First-principles data

At the rev-vdW-DF2 level, a bilayer of H-WSeTe (Se-W-Te from the bottom) in AbA CbC stacking (sites lettered from the bottom, anions in capitals) (remark: not checked against measurements) shows an electrostatic potential step (vacuum above minus below) of 1216.0 mV, an interlayer shear mode of rigid layers of 8.9 cm-1 and an interlayer breathing mode of rigid layers of 21.8 cm-1.